Computed values

Compound	Space group	Case	Functional	Remark	CBM effective mass [m0]
ordered In<sub>0.4</sub>Al<sub>0.6</sub>N	R3m, #160	(0001) biaxial strain, ε = -1%	DFT (LDA)	-	0.18
ScGe2SbTe5	P3m1	+1.5% biaxial strain in the (0001) plane	DFT-PBE	-	0.25
Al<sub>3</sub>Y<sub>2</sub>BN<sub>6</sub>	Cm, #8	-	DFT-PBE	-	0.47
Cs2PtC2	P-3m1	+4.5% uniaxial strain along [0001], other dimensions held	SCAN	doubtful	0.43
InNaGeS<sub>4</sub>	P6<sub>3</sub>, #173	-	DFT-PBE	-	0.20
GaBP2	P3m1	-	DFT-PBE	-	0.33
InScLuN<sub>3</sub>	Imm2, #44	-	DFT-PBE	-	0.38
HfZrO4	R-3m	at 4.5 GPa	DFT (r2SCAN)	-	0.93
GeTiO<sub>4</sub>	P6<sub>3</sub>, #173	-	DFT-PBEsol	doubtful	3.38
MgGe<sub>3</sub>Cd<sub>2</sub>O<sub>6</sub>	P4mm, #99	at a pressure of 3 GPa	rev-vdW-DF2	-	1.50
Sn<sub>2</sub>PbBaO<sub>6</sub>	Pmm2, #25	(100) biaxial strain, ε<sub>∥</sub> = +2%, ε<sub>⊥</sub> = 0	DFT-PBE	doubtful: the gap is so narrow that the bands may be inverted	0.20
ordered Zr<sub>0.25</sub>Ti<sub>0.75</sub>O<sub>2</sub>	Cm, #8	(010) biaxial strain, ε<sub>∥</sub> = +3%, ε<sub>⊥</sub> = 0	vdW-DF-C09	-	0.82
GaIn<sub>3</sub>Se<sub>3</sub>S	P3m1, #156	(0001) biaxial strain, ε = +1%	GLLB-SC	-	0.11
Nb<sub>2</sub>YLaO<sub>8</sub>	C2, #5	+2.25% shear deformation between [001] and [010]	optB88-vdW	doubtful	1.42
Pb<sub>6</sub>S<sub>5</sub>Se	P-3m1, #164	-	DFT (r2SCAN)	doubtful	0.17
ordered In<sub>0.125</sub>Ga<sub>0.875</sub>Te	P3m1, #156	-	DFT (LDA)	doubtful: the gap is so narrow that the bands may be inverted	0.31